PBEsol run on ordered Mg0.75Cd0.25O (No. 221), +1% isotropic strain within the (001) plane finished: density = 4.816 g/cm³, mean distance to the nearest neighbour = 2.181 Å, shortest distance from O to its first shell of neighbours = 2.181 Å, longest distance from O to its first shell of neighbours = 2.220 Å, strain normal to the (001) plane = -0.775 %
r2SCAN run on ordered Cd0.25Zn0.75O (No. 38) finished: density = 5.721 g/cm³, mean distance to the nearest neighbour = 1.986 Å, lattice constant a = 3.316 Å, lattice constant b = 7.860 Å, lattice constant c = 8.296 Å, mean distance from the Cd site to its 4 nearest neighbours = 2.176 Å
PBEsol run on Mn2PCl (P3m1) (remark: not the ground state) finished: density = 4.535 g/cm³, mean distance to the nearest neighbour = 2.251 Å, lattice constant a = 3.159 Å, lattice constant c = 7.472 Å, mean distance from the Cl site to its 4 nearest neighbours = 2.414 Å
PBEsol run on MoLi7 (No. 225) finished: density = 1.671 g/cm³, mean distance to the nearest neighbour = 2.939 Å, lattice constant a = 8.313 Å, mean distance from the Li site to its 12 nearest neighbours = 2.939 Å
rev-vdW-DF2 run on Mo2PtSe2Te4 (No. 156) finished: density = 8.000 g/cm³, mean distance to the nearest neighbour = 2.654 Å, lattice constant a = 3.548 Å, lattice constant c = 20.09 Å, mean distance from the Mo site to its 6 nearest neighbours = 2.671 Å
PBE run on LiCl (F-43m) finished: density = 1.673 g/cm³, mean distance to the nearest neighbour = 2.391 Å, lattice constant a = 5.522 Å, shortest distance from Li to another atom = 2.391 Å [experimental value: LiCl (Fm-3m): density 2.075 g/cm³ (298 K)]
PBE run on Ba2AlSbO6 (P4/mmm) finished: density = 6.455 g/cm³, mean distance to the nearest neighbour = 2.157 Å, lattice constant a = 4.039 Å, lattice constant c = 8.192 Å, mean distance from the Sb site to its 6 nearest neighbours = 2.010 Å
PBE run on Ga4As3F3 (C2) finished: density = 4.715 g/cm³, mean distance to the nearest neighbour = 2.114 Å, lattice constant a = 11.52 Å, lattice constant b = 6.045 Å, lattice constant c = 6.218 Å, β of the conventional cell = 114.2 °
PBE run on MnFeCoNi9 (P4mm) finished: density = 8.656 g/cm³, mean distance to the nearest neighbour = 2.491 Å, lattice constant a = 3.544 Å, lattice constant c = 10.66 Å, mean distance from the Co site to its 12 nearest neighbours = 2.495 Å
LDA run on ordered Sn0.5Si0.5O2 (No. 109) finished: density = 5.945 g/cm³, mean distance to the nearest neighbour = 1.803 Å, lattice constant a = 6.322 Å, lattice constant c = 5.893 Å, mean distance from the Sn site to its 6 nearest neighbours = 2.020 Å
PBE run on ordered CaHf0.5Zr0.5O3 (No. 123) finished: density = 5.295 g/cm³, mean distance to the nearest neighbour = 2.226 Å, lattice constant a = 5.826 Å, lattice constant c = 4.119 Å, mean distance from the Ca site to its 12 nearest neighbours = 2.913 Å
PBE run on K2AuF4 (C2/m), started as P2/c finished: density = 4.504 g/cm³, mean distance to the nearest neighbour = 2.360 Å, lattice constant a = 12.39 Å, lattice constant b = 3.639 Å, β of the conventional cell = 120.5 °
rev-vdW-DF2 run on GaInB2N4 (P3m1) finished: density = 5.333 g/cm³, mean distance to the nearest neighbour = 1.784 Å, lattice constant a = 2.755 Å, lattice constant c = 12.42 Å, mean distance from the In site to its 4 nearest neighbours = 2.499 Å
PBEsol run on Sc2LaAlO6 (R3) finished: density = 4.919 g/cm³, mean distance to the nearest neighbour = 2.014 Å, lattice constant a = 5.373 Å, lattice constant c = 14.25 Å, mean distance from the La site to its 6 nearest neighbours = 2.526 Å
PBE run on Al2SeS (Pmn21) finished: density = 2.698 g/cm³, mean distance to the nearest neighbour = 2.384 Å, lattice constant a = 3.746 Å, lattice constant b = 9.346 Å, lattice constant c = 5.802 Å, mean distance from the Al site to its 4 nearest neighbours = 2.441 Å
PBEsol run on ordered In0.5Ga0.5AlS3 (No. 164) finished: density = 3.647 g/cm³, mean distance to the nearest neighbour = 2.396 Å, lattice constant a = 3.879 Å, lattice constant c = 15.05 Å, mean distance from the S site to its first shell of neighbours = 2.412 Å